SiO2 on polar GaN surfaces, N vacancy with added O (charge -1; 1.4 Å into the GaN from the interface at the Ga face (0001) of GaN; nearest its centre are O at 0.0 Å, Ga at 1.9 Å and Ga at 1.9 Å) in a stack
functional: PBEsol on HSE06 geometries
remark: atoms' shifts narrowly missed their lab check; one small model of the interface
defect-induced Ga 2p BE shift in the initial-state approximation (one atom, 3.5 Å from the defect center): -0.21 eV

GaN(0001)–Al2SiO5 interface structure, Ga dangling bond (backed by three N) with added Cl (charge +2; at the interface at the Ga face (0001) of GaN; nearest its centre are Cl at 1.2 Å, Ga at 1.2 Å and O at 2.1 Å) in a stack
functional: PBEsol on HSE06 geometries
remark: atoms' shifts narrowly missed their lab check; one small model of the interface; includes a wider rearrangement of the stack; atoms move off their sites
defect-induced Ga 2p BE shift in the initial-state approximation (one atom, 3.3 Å from the defect center): 0.42 eV
defect-induced O 1s BE shift in the initial-state approximation (one atom, 3.3 Å from the defect center): 0.64 eV
defect-induced Al 2p BE shift in the initial-state approximation (one atom, 3.4 Å from the defect center): 0.44 eV
defect-induced O 1s BE shift in the initial-state approximation (one atom, 3.7 Å from the defect center): 0.74 eV
defect-induced O 1s BE shift in the initial-state approximation (one atom, 3.8 Å from the defect center): 1.56 eV
defect-induced Al 2p BE shift in the initial-state approximation (one atom, 3.9 Å from the defect center): 1.51 eV

Al2O3 on the Ga-terminated (001) face of GaAs, Ga dangling bond (backed by two As and one O) (charge +1; 1.1 Å into the GaAs from the interface; nearest its centre are Ga at 0.0 Å, O at 1.9 Å and As at 2.3 Å) in a stack
functional: PBEsol on HSE06 geometries
remark: atoms' shifts narrowly missed their lab check; one small model of the interface
defect-induced Ga 2p BE shift in the initial-state approximation (one atom, 4.0 Å from the defect center): 0.22 eV
defect-induced O 1s BE shift in the initial-state approximation (one atom, 4.0 Å from the defect center): 0.37 eV
defect-induced As 3d BE shift in the initial-state approximation (one atom, 4.1 Å from the defect center): 0.22 eV
defect-induced O 1s BE shift in the initial-state approximation (one atom, 4.1 Å from the defect center): 0.35 eV
defect-induced Ga 2p BE shift in the initial-state approximation (one atom, 4.1 Å from the defect center): 0.27 eV

a-Al2O3/a-InGa3Zn2O8 stack, O vacancy with added NH (charge 0; 0.6 Å into the amorphous Al2O3 from the interface; nearest its centre are H at 0.5 Å, N at 0.5 Å and Al at 2.0 Å) in a stack
functional: PBEsol on HSE06 geometries
remark: atoms' shifts narrowly missed their lab check; one small model of the interface; includes a wider rearrangement of the stack
defect-induced Ga 2p BE shift in the initial-state approximation (one atom, 3.1 Å from the defect center): -0.14 eV
defect-induced initial-state O 1s binding-energy shift for one atom 3.2 Å from the defect center (lower-valued of 2 site types at that distance): -0.25 eV
defect-induced O 1s core-level binding energy shift (initial-state approximation, single atom at 3.2 Å from the defect centre, higher-valued of 2 groups there): 0.08 eV
defect-induced O 1s BE shift in the initial-state approximation (one atom, 3.3 Å from the defect center): 0.57 eV
defect-induced O 1s BE shift in the initial-state approximation (one atom, 3.4 Å from the defect center): 0.43 eV